Within PET-OMAD-S (machine-learned potential), Rh substituting for Pt in 1T-PtSe2 (P-3m1) (1 in 9) (remark: doubtful: it includes the strain energy of another functional's geometry) is found to have a substitution energy E_sub of -0.28 eV.